Computed values

amorphous indium gallium zinc oxide with an atomic ratio of In:Ga:Zn = 3:2:1, Ga atom (with a share of the trapped electrons; neighbours O at 1.84, 1.93 and 2.01 Å; nearest metal Zn at 2.39 Å; 1.67 Å from the defect) at an O vacancy with one H 3.5 Å away (charge -1; as H on metal; the missing O was bonded to 1 Ga and 3 Zn; the metals nearest to the vacant site are Zn at 1.5 Å, Ga at 1.7 Å, Zn at 2.0 Å, In at 3.3 Å and Ga at 3.5 Å) / HSE06 ΔSCF on r2SCAN geometries (remark: not checked against measurements; a learned potential made the glass; metals trap two of the electrons, and in HSE06 such forms are almost never as stable as charge +1; without the cell's charged background, about 0.2 eV higher per unit of positive charge) / Ga 2p core-level shift (CLS) from the mean Ga binding energy in the pristine film: -0.37 eV
reaction Al(Me-amd)(C₂H₅)₂* → Al(C₂H₅)₂* + Me-amd* on Al-terminated NiAl(100), Me-amd: N,N'-dimethylacetamidinate / harmonic transition-state theory on r2SCAN+rVV10//rev-vdW-DF2 (remark: the same calculation in rev-vdW-DF2 missed its lab check on barriers; a bond is so stretched that an adsorbate may be little more than its pieces) / log10 k_f(200 °C) in s⁻¹: 4.5 / log10 k_f(300 °C) in s⁻¹: 6.1 / log10 k_f(400 °C) in s⁻¹: 7.2
α-cristobalite SiO₂(101) surface with 4.9 single silanol groups per nm², band of the O-H stretch of hydrogen-bonded OH bonded to Si (one mode per cell) at the reacting site before the step O-Ru(EtCp)* + N2H4 → O-Ru(NHNH2)* + EtCpH (earlier: Ru(EtCp)(dmpd) binds at O-H and loses dmpd as Hdmpd; dmpd = 2,4-dimethylpentadienyl), 1.6 nm² cell / r2SCAN+rVV10 (remark: not checked against measurements) / IR intensity per cell with the field normal to the surface: 20 km/mol
H interstitial in amorphous SnO₂, Fermi level at the conduction band minimum, against ½H2 / HSE (remark: a learned potential made the glass; not checked against measurements; some of its traps are shallow in r2SCAN, and may ionise in a larger cell) / std. dev. of formation energy over sites, q = -1: 0.44 eV
oxidative attack of H₂O₂ on the Ge–Si bond of the GeH₂(SiH₃)–SiH₃ cluster model of SiGe in water, 6 further explicit waters, etchant at 1 mol/L, multistep oxidation / PBE0-D3(BJ)/SMD//B3LYP-D4 (remark: this method missed its lab check; the change with temperature is unreliable; a lower path may exist; ωB97M-V's barriers for Ge and SiGe are far above those from measured etch rates) / decadic logarithm of the Eyring–Polanyi rate per bond in s⁻¹ at 80 °C with etchant at 1 mol dm⁻³: -6.9
amorphous In-Ga oxide (In:Ga = 2:1), O atom (bonded to 3 In; 3.31 Å from the defect) at an O vacancy (charge +2; the missing O was bonded to 1 In and 2 Ga; nearest metals Ga at 2.6 Å, In at 2.7 Å, In at 2.9 Å, Ga at 2.9 Å and Ga at 3.5 Å) / r²SCAN (remark: such values missed their lab check; a learned potential made the glass; includes a lasting rearrangement of the glass) / electric quadrupole coupling constant C_Q of the O-17 nucleus: 5.20 MHz / asymmetry parameter η of the electric field gradient tensor: 0.74
reaction Al(iPr-amd)(C₂H₅)* → Al(C₂H₅)* + iPr-amd* on Al-terminated Ni₂Al₃(101̄1), iPr-amd: N,N'-diisopropylacetamidinate / optB88-vdW//rev-vdW-DF2 (remark: the same calculation in rev-vdW-DF2 missed its lab check) / transition-state energy relative to the adsorbed reactant: 1.10 eV
O_i in low-density a-InGaZnO₄ (ρ = 5.24 g/cm³), at a site where it rests at charge 0 as a peroxide ion, with O bonded to Ga at 1.91 Å, Ga at 1.95 Å, and O bonded to In at 2.17 Å / r²SCAN (remark: a learned potential made the glass; not checked against measurements, and a related check on crystals missed; a single hole may be bound too weakly; one site in one model; a lower form of another sort isn't counted) / effective electron correlation energy (U): -0.71 eV
amorphous Al2O3 between W(110) electrodes, W atom (bonded to 1 O at 2.10 Å and 8 W at 2.62 to 3.15 Å; in the electrode's outer plane) in a stack / PBEsol ΔSCF on r2SCAN geometries (remark: atoms' shifts narrowly missed their lab check; one small model of the interface; the stack has a lower, rebuilt form) / W 4f7/2 BE (vs. E_F, calibrated to one measured line): 30.92 eV / E_B(W 4f) − mean E_B(W 4f, electrode interior): -0.22 eV / W 4f BE shift due to initial-state effects, relative to the average BE inside the electrode: -0.14 eV / W 4f final-state shift (screening part only) relative to the electrode-interior mean: -0.08 eV
sapphire (alumina), interstitial Ru, charge 0, spin 1, about S6 symmetry, nucleus: Ru with 2 Al at 2.20 Å and 6 O at 2.22 Å, part of the defect and with the most spin / HSE (remark: transition-metal guests' couplings missed their lab check; the ground state is unsure; the orbital term is left out, and may be large) / weakest principal component of the ruthenium-101 hyperfine interaction: 112 MHz / intermediate-magnitude principal value of the ¹⁰¹Ru hyperfine tensor: 112 MHz / principal component of the ruthenium-101 hyperfine interaction with the greatest magnitude: 129 MHz / core-polarization contribution to the ¹⁰¹Ru Fermi-contact hyperfine term: 21.6 MHz
4H-silicon carbide, complex of a Sc atom occupying a Si lattice site and a vanadium atom occupying a Si lattice site, 4H polytype, charge +1, spin 1/2, on the quasi-cubic site of Si and the quasi-cubic site of Si, about C1 symmetry, nucleus: C with 4 Si at 1.88 to 1.90 Å, 2.81 Å from the atom with the most spin, the lower in isotropic coupling's size of 2 such / DD-PBE0 on HSE06 geometries / isotropic ¹³C hyperfine coupling constant: 11.9 MHz / ¹³C anisotropic hyperfine parameter b (A∥ = a + 2b): 7.57 MHz / spin density integrated over the atom's Voronoi cell: 0.068 electrons
the gas-phase dissociative ionization e⁻ + Ni(OH)(iPr-amd) → Ni(OH) + iPr-amd⁺ (rearranged) + 2 e⁻, iPr-amd: N,N'-diisopropylacetamidinato / r2SCAN-D4//ωB97X-D3(BJ) (remark: not checked against measurements) / 0 K thermochemical threshold energy: 9.57 eV
diamond cubic Si (space group Fd-3m), Zn on Si's site next to interstitial Ni, in its lowest form at each charge / HSE (remark: the spin is unsure) / relaxation volume of the defect with charge 0: 6.0 Å^3 / formation energy sensitivity to equibiaxial tensile strain in the (001) plane for the defect with charge 0, ∂E_form/∂ε: -46 meV/% / strain sensitivity of the defect formation energy under [110] uniaxial tensile stress, signed minimum over orientations (q = 0): -52 meV/% / maximum ∂E_form/∂ε over orientations, uniaxial tension along [110] with lateral relaxation, charge state 0: 9 meV/%
reaction Rh(CH2CHCHCH2)(Cp)* → Rh(CH2CHCHCH2)* + (Cp)* on Rh(111) precovered with 5.7 NH per nm², 1.57 nm² cell / harmonic transition-state theory on optB88-vdW//rev-vdW-DF2 (remark: the same calculation in rev-vdW-DF2 missed its lab check on clean surfaces' barriers; an adsorbate's ring lies on the surface, and has nearly left its metal; an adsorbed state may be short-lived; may be too fast, as any rise to the separated fragments isn't counted) / log10 k_f(200 °C) in s⁻¹: 12.2 / log10 k_f(300 °C) in s⁻¹: 12.3 / log10 k_f(400 °C) in s⁻¹: 12.4
amorphous Ga-Zn oxide (Ga:Zn = 1:1), O atom (neighbours Ga at 1.84 Å (which has 4 O), Ga at 1.93 Å (5 O), Zn at 2.02 Å (4 O); 2.47 Å from the defect) at an O vacancy with one H 2.4 Å away (charge -1; as H on metal; the missing O was bonded to 1 Ga and 2 Zn; the metals nearest to the vacant site are Ga at 1.4 Å, Zn at 1.6 Å, Zn at 1.7 Å, Ga at 3.3 Å and Ga at 3.4 Å) / HSE06 ΔSCF on r2SCAN geometries (remark: not checked against measurements; a learned potential made the glass; metals trap two of the electrons; without the cell's charged background, about 0.2 eV higher per unit of positive charge) / O 1s core-level shift (CLS) from the mean O binding energy in the pristine film: -0.76 eV
monoclinic gallium oxide, C–Li defect pair (C_O–Li_Ga), charge +1, spin 1/2, on the Ga site with 6 O at a mean 2.00 Å and the O site with 4 Ga at a mean 2.01 Å, about Cs symmetry, nucleus: O with 4 Ga at 1.85 to 2.09 Å, 3.87 Å from the atom with the most spin, mean of 2 alike / r2SCAN on HSE06 geometries (remark: this charge is never the stable one; in a test radical the isotropic part was over 25% off the all-electron value) / ¹⁷O A_iso: -5.71 MHz / anisotropic ¹⁷O hyperfine coupling constant b (A∥ = a + 2b): -1.08 MHz
hydrogen interstitial embedded in the layer of an unsupported 1T-PtS₂ monolayer / dielectric-dependent range-separated hybrid r2SCAN / stable defect charge q (E_F = midgap): 0.00 e / upper end of the range of stable charges: 1 e / stable charge state, min.: -1 e
cubic IrAl (space group Pm3̄m, No. 221), Ru diffusion by exchange with a vacancy, on Ir's site, paired with a vacancy of Ir / PBEsol on r2SCAN geometries (remark: not checked against measurements; an upper bound; activation energies built on it missed their lab check) / migration energy for three-dimensional diffusion: 5.12 eV / highest saddle-point energy for solute jumps, relative to the most stable solute–vacancy pair: 5.12 eV
orthorhombic NiSi (nickel monosilicide) (space group Pnma, No. 62), Hf atom occupying a Ni lattice site, rich limits set by the pure elements or spontaneous vacancies, ignoring other compounds / r²SCAN (remark: not checked against measurements) / solution energy of Hf under Ni-rich conditions, relative to bulk Hf: 2.36 eV / solution energy of Hf under Si-rich conditions, relative to bulk Hf: 1.41 eV
Ca-doped antipolar orthorhombic Pbca ZrO₂ with 6.25% Ca on the cation sites and 3.12% charge-compensating O vacancies on the O sites, clamped to the polar phase's (111) plane at 0% biaxial strain, in its own lowest orientation, one quasi-random Zr30Ca2O62 cell / r2SCAN+rVV10 (remark: not checked against measurements) / pseudocubic lattice parameter, shortest axis: 5.049 Å / intermediate pseudocubic lattice constant: 5.130 Å / longest pseudocubic axis: 5.261 Å
triclinic ordered GeSe₀.₇₅S₀.₂₅ (space group P1̄, No. 2), K atom occupying a Ge lattice site, an ordered alloy, on the 2i site with 1 S + 2 Se neighbours at a mean 2.53 Å / r2SCAN+rVV10 with HSE06 band edges + a hydrogenic model with r2SCAN's band mass (remark: this method missed its lab check) / (0/-) acceptor level above the valence band: 0.04 eV / (0/-) acceptor level below the conduction band: 1.41 eV
elementary step IrCl(CO)₃* → IrCl(CO)₂* + CO* on Ir(111) at an Si precoverage of 7.8 nm⁻², 1.03 nm² cell / rev-vdW-DF2 (remark: this method missed its lab check on clean surfaces' barriers; a bond is so stretched that an adsorbate may be little more than its pieces; it may split as it lands; the barrier may be far too high, as the path may not begin at the reactant's lowest pose; only an estimate, as no saddle converged) / transition-state energy relative to the adsorbed reactant: 0.63 eV
PH₃/β-Si₃N₄(0001) with 6.0 nm⁻² Si–H and 6.0 nm⁻² NH, coverage 0.67 per nm², intact / rev-vdW-DF2//r2SCAN+rVV10 (remark: not checked against measurements) / ΔE_ads (negative means binding): -0.27 eV
the aqueous cleavage of the Si-O bond of Si(OH)-O at a corner of the cube Si8O12, whose other corners bear H (a cluster model of SiO2) by HF with H3O⁺, 3 further explicit waters, etchant at 1 mol/L, its parts already together, associative path / ωB97M-V/SMD//B3LYP-D4 (remark: this method missed its lab check) / electronic energy change from the isolated reactants to the first TS (silicon–fluorine bond formation and hydrogen transfer): -1.5 kJ/mol / electronic energy of the intermediate adduct with respect to the isolated reactants: -12.7 kJ/mol / electronic energy of the second transition state (Si–O bond breaking with hydrogen transfer) with respect to the isolated reactants: -9.3 kJ/mol
the reaction TiCpCl3(g) + 7/4 Si2H6(g) → TiSi2(s) + 3/2 SiCl2(g) + 5/2 C2H2(g) + 21/4 H2(g) / r2SCAN+rVV10//rev-vdW-DF2 (remark: this method missed its lab check, putting depositions too far uphill) / E_elec(products) − E_elec(reactants): 8.58 eV / free energy change of the reaction at 200 °C, 1 bar of each gas: 4.04 eV / free energy change of the reaction at 300 °C, 1 bar of each gas: 3.20 eV / free energy change of the reaction at 400 °C, 1 bar of each gas: 2.36 eV
anosovite-type tantalum(V) nitride, vanadium atom occupying a Ta lattice site, on the 8f site with 6 N neighbours at a mean 2.09 Å / r2SCAN with HSE06 band edges (remark: less sure for a partly filled d or f shell; this method missed its lab check) / (4+/0) transition level above the valence band: 0.63 eV / (4+/0) transition level below the conduction band: 1.64 eV
Si0.5Ge0.5(100)-(2×1), with one H on each dimer atom, etch step H(g) → H (on its neighbour Si), with the surface's Ge-Si parted (the first reaction of H• near the Ge-Si back bond of (*Si)2GeH2; once the site has reacted with 1 H2), near the site: one Si atom starts bonded to Si at 2.36, Ge at 2.38, Ge at 2.39, Ge at 2.40 Å, 1.22 nm² cell / rev-vdW-DF2//r2SCAN+rVV10 (remark: not checked against measurements; its electronic state is in doubt; one random arrangement of the alloy) / ΔE from the separated reactants to the product: -1.19 eV
third intermediate in the aqueous cleavage of the Si-O bond of SiF3-OSi(OH)3 (a cluster model of SiO2) by water (helped by F⁻), 3 further explicit waters, etchant at 1 mol/L, associative path; at this point: adduct / B3LYP-D4/C-PCM / distance between the central Si and the leaving O: 1.979 Å
bare non-crystalline HfO₂, C atom (in C2H5O; bonded to 3 H and C) of reacted EtOH (split into C2H5O (on Hf) and H (on O)), coverage 0.84 per nm² / r2SCAN+rVV10 (remark: one small patch, and a learned potential made the glass; other products may be lower) / minimum C–H bond length: 1.09 Å / longest C-H bond distance: 1.10 Å / carbon–carbon bond length: 1.52 Å / vertical distance above the highest heavy atom of the adsorbate-free surface: 0.8 Å
gaseous MoCl(PMe3), name: chloro(trimethylphosphine)molybdenum / binary-encounter-Bethe (BEB) theory on G0W0 levels//ωB97X-D3(BJ) (remark: not checked against measurements) / total electron ionization cross section at 50 eV: 23.8 Å² / total electron ionization cross section at 70 eV: 24.3 Å² / total electron ionization cross section at 100 eV: 23.1 Å² / total electron ionization cross section at 200 eV: 17.7 Å² / total electron ionization cross section at 500 eV: 10.1 Å² / total electron ionization cross section at 1000 eV: 6.06 Å²
W_Si substitutional defect at the coincidence-site interface of tetragonal-phase MoSi₂(110) and Ti-terminated TiN(111), one solute atom per 0.71 nm², matched at 4:9 surface cells, rotated by 0.1°, TiN strained by 0.9% and 0.6% / r²SCAN (remark: this method missed its lab check; an idealized interface, with no sites tried inside the TiN; the conductor would break within itself first) / Rice-Wang strengthening energy per solute atom (positive = strengthening, negative = embrittling), solute remaining on the TiN surface: 2.26 eV / areal change in work of separation caused by the solute (negative if embrittling), solute on the TiN fracture surface: 0.51 J/m^2
substitutional N on the O site in amorphous In-Zn-O (In:Zn = 1:2), at an O site originally bonded to Zn at 1.94 Å, In at 2.17 Å, In at 2.17 Å, Zn at 2.32 Å / r²SCAN (remark: a learned potential made the glass; not checked against measurements, and a related check on crystals missed; a single hole may be bound too weakly; one site in one model; includes a lasting rearrangement of the glass) / (+/0) donor level below the conduction band: 0.82 eV / (0/-) acceptor level below the conduction band: 0.14 eV / (+/0) donor level above the valence band: 0.20 eV / (0/-) acceptor level above the valence band: 0.88 eV